{"compound": "Co2Ni", "space_group": "I41/amd", "system": "(001) surface, 15.5 Å film", "method": "BEEF-vdW", "magnetic moment per atom [Bohr magnetons per atom]": 1.32}
{"compound": "FeB4", "space_group": "P63/mmc, hexagonal", "system": "(10-10) face, film thickness 9.9 Å", "method": "BEEF-vdW", "magnetic moment per atom [Bohr magnetons per atom]": 0.15}
{"compound": "AgTiZr", "system": "slab cut parallel to the (100) plane, thickness ~9 Å, Li replacing the outermost Ag atoms", "method": "DFT-LDA", "magnetic moment per atom [Bohr magnetons per atom]": 0.14}
{"compound": "Pt2Co", "space_group": "Cmcm, orthorhombic", "system": "(0 0 1) face, film thickness 5.7 Å", "method": "r²SCAN", "magnetic moment per atom [Bohr magnetons per atom]": 0.97}
{"compound": "Al3Pd2Co", "space_group": "P4/mmm, tetragonal", "system": "(1 1 0) face, film thickness 8.2 Å", "method": "r²SCAN", "magnetic moment per atom [Bohr magnetons per atom]": 0.09}
{"compound": "PdCeSb", "space_group": "P63/mmc, hexagonal", "method": "r²SCAN", "magnetic moment per atom [Bohr magnetons per atom]": 0.34, "observed": "PdCeSb (phase not stated): saturation moment per atom 0.4 μB"}
{"compound": "V2Al2O7", "space_group": "C2/c, monoclinic", "system": "(0 0 1) face, film thickness 14.5 Å", "method": "MGGAC", "magnetic moment per atom [Bohr magnetons per atom]": 0.18}
{"compound": "ordered CuMg0.5Zn0.5P2O7", "space_group": "C2, monoclinic", "method": "r²SCAN", "remark": "doubtful: two programs disagree under PBEsol", "magnetic moment per atom [Bohr magnetons per atom]": 0.09}